Calculated properties

[PBEsol on rescaled r2SCAN geometries] InP in F-43m, cleavage on the (100) plane, cut between atomic planes 1.48 Å apart, with P outermost on one side and In on the other (remark: not checked against measurements; may be of another magnetic state; may depend on the slab's thickness): unrelaxed cleavage energy (total for both faces) = 3.56 J/m²
[r2SCAN meta-GGA] amorphous Ga-Zn oxide (Ga:Zn = 2:1), O atom (bonded to 2 Ga and 2 Zn; to 2 Ga and 1 Zn without the defect; 3.61 Å from the defect) at interstitial H (charge -1; as H on metal; nearest metals Zn at 1.7 Å, Ga at 1.7 Å, Ga at 3.2 Å, Ga at 3.3 Å and Ga at 3.4 Å) (remark: such values missed their lab check; a learned potential made the glass; usually not the lowest form at this charge; includes a lasting rearrangement of the glass): NQCC C_Q for ¹⁷O = 3.86 MHz, η (EFG) = 0.46
[r2SCAN meta-GGA] m-zirconium(IV) oxide, Tc_Zr, μ_tot(q = +1) = 2 μB, μ_tot(q = 0) = 3 μB (remark: the host also self-traps holes; such energies were too low in their lab check): Eem^vert (h⁺ capture, initial q = 0) = 0.32 eV, vertical optical transition energy for hole ionization at q = +1 = 2.88 eV
[r2SCAN+rVV10] α-cristobalite SiO2(101) with OSiMe3 and OH coverages of 2.4 and 2.4 nm⁻², O atom (in a molecule with no bond to the surface; bonded to H and C; donating an H bond to O) of intact adsorbed tBuCOOH, areal coverage of 0.61 per square nanometer (remark: one of several forms of this termination; at best metastable, as a reacted form is lower): r(O-H) = 0.98 angstrom, r(O-C) = 1.34 angstrom, H···O distance of the donated hydrogen bond = 1.82 angstrom, height z (z = 0 at the top heavy atom of the adsorbate-free surface) = -0.6 angstrom
[r2SCAN with HSE06 band edges] Ga7AlAs8 in F-43m, Sb on Ga's site, an ordered alloy, on the 4a site with 4 As neighbours at a mean 2.46 Å (remark: spin-orbit coupling matters here, and is left out): (2+/+) charge transition level above the VBM = 0.71 eV, (2+/+) charge transition level below the CBM = 0.78 eV, (+/0) charge transition level above the VBM = 1.16 eV, donor ionization energy (+/0) = 0.32 eV
[RPBE on r2SCAN geometries] Zn_i in amorphous Ru50Ta50, optimized from starting points in the largest free-volume pockets, avg. over sites (remark: not checked against measurements; a learned potential made the glass; some hops end in hardly any well): solution energy at the saddle point of the lowest-barrier hop, relative to bulk Zn = 1.50 eV
[TASK on r2SCAN geometries] AlSb (F-43m) with Be on 3.12% of the Al sites (5.4×10²⁰ cm⁻³), periodic array of neutral dopants, at the undoped r2SCAN+rVV10 lattice, no spin-orbit coupling (remark: not checked against measurements): ΔE_VBM (doped minus undoped, host cores aligned) = 0.083 eV, Bloch spectral weight of the VB edge = 99 %, Be character at the top of the valence band = 0.6 %, doping-induced conduction band edge shift (aligned at the host cores) = 0.058 eV, fraction of spectral weight preserved at the conduction band edge = 100 %, Be character of the CBM = 0.6 %
[ωB97M-V/C-PCM//B3LYP-D4] aqueous-phase scission by H3PO4 of the In–O linkage in the [In(OH)3–OSi(OH)3]⁻ cluster representing a silicate of indium, microsolvated by 3 extra waters, 1 mol/L etchant, metal binds the entering ligand first (remark: this method missed its lab check; a structure keeps a stray imaginary mode; the metal has fewer neighbors than in many solids, so may react far more easily than its film; the metal may hold too few waters; ωB97M-V's barriers on metals are below measured ones; forms with a further bridge, which can be much lower, were left out): activation free energy at 25 °C (largest rise from the reactants or any earlier minimum) = 48.7 kJ mol⁻¹
[HSE06+D3(BJ)] H at an S vacancy near the interface of hexagonal BN with monolayer MoS2, within 1L MoS2, 1.5 Å away from interface no. 1 (remark: one site in one model; includes a wider rearrangement of the stack; a broken-symmetry spin state; not checked against measurements): binding energy (positive if bound) relative to interstitial H 0.5 Å into the h-BN (Fermi level at the CBM of monolayer MoS2) = 1.92 eV
[r2SCAN + defect scattering theory] Al3Nb (niobium trialuminide) in No. 139, (V_Al + N_i) complex, Al vacancy at Wyckoff 2b, D0_22 structure (remark: not checked against measurements; only the initial slope, as a whole at.% may add far less; may not be converged with the cell's size): average residual resistivity per at.% over crystal directions, dilute limit = 44.6 μΩ cm per at.%, dρ_0,a/dc (c → 0) = 48.9 μΩ cm per at.%, Δρ0,c per at.% in the dilute limit = 36.0 μΩ cm per at.%
[PBEsol on HSE06 geometries] Si (elemental silicon), (Cr_i + In_Si) complex, charge 0, spin 5/2, about C3v symmetry, nucleus: Cr with 9 Si at 2.50 to 2.81 Å and 1 In at 2.64 Å, part of the defect and with the most spin (remark: not checked against measurements): ⁵³Cr quadrupole coupling constant = 1.39 MHz
[r2SCAN meta-GGA] 4H-carborundum in No. 186, (Mg_Si + B_Si) complex, 4H polytype, charge -2, C1 symmetry, local vibrational mode: the highest of 3, mostly of atoms other than the defect's B, in a phonon gap: fractional contribution to the mode kinetic energy from a C neighbour 1.76 Å away from the B of the defect = 0.27, fractional contribution to the mode kinetic energy from a C neighbour 1.77 Å away from the B of the defect = 0.23, fractional contribution to the mode kinetic energy from a C neighbour 1.80 Å away from the B of the defect = 0.07, fraction of the mode's kinetic energy localized on the defect's B atom = 0.07
[PBEsol (partly with r2SCAN force constants) + T-matrix and Boltzmann transport] c-diindium trioxide, Mo_In, In site of C2 symmetry, charge state +2, 1 unpaired electrons, carrier scattering excluded, 1×10^20 cm^-3 defects (remark: the same calculation in r2SCAN missed its lab check on dopants that give free carriers; leaves out scattering by the defect's spin or reorientation; the force constants are rough; sensitive to a small gap between the defect's levels): lattice thermal conductivity κL at 300 K in the mass-only approximation for defect scattering = 12.8 W m⁻¹ K⁻¹
[r2SCAN+rVV10] a shorted capacitor of wurtzite Al0.67Sc0.33N (0001) between Ti-ended TiN(111) electrodes, 8 cation planes thick, ordered alloy with zigzag chains of the rarer cation, rock-salt TiN strained to fit the film, abrupt single-domain model, with Sc in place of all the outermost cations at its top interface, polarized away from the top interface (remark: not checked against measurements; the electrode is strained by up to 5.6%; carriers spilled into the film in r2SCAN+rVV10, so barriers and fields reflect a pinned band edge, not the interface): top-interface CBO shift from the stoichiometric-interface value = -1.38 eV
[LAK on r2SCAN geometries] amorphous multicomponent oxide with In, Ga and Zn cations in a mole ratio of 2:3:1, O atom (bonded to 1 In, 2 Ga and 1 Zn at 1.88 to 2.42 Å), defect-free quenched configuration #3 (remark: such values missed their lab check; a learned potential made the glass): NQCC C_Q for ¹⁷O = 3.24 MHz
[PBEsol ΔSCF on r2SCAN geometries] monoclinic HfO2(010) between TiN(001) electrodes with 3.7 more O per nm², Ti atom (bonded to 5 N at 2.02 to 2.21 Å and 1 H at 2.10 Å; bonded to the added H; in the electrode's outer plane) at H on O's site (2.0 Å into the monoclinic HfO2(010) from the electrode's outer plane) in a stack (remark: atoms' shifts narrowly missed their lab check; one small model of the interface): XPS binding-energy shift of Ti 2p from the same atom's defect-free value = -0.40 eV, initial-state term of ΔEB(Ti 2p) relative to the same atom in the defect-free model = -0.44 eV, screening part of the defect-induced Ti 2p core-level shift (same atom, with vs. without the defect) = 0.04 eV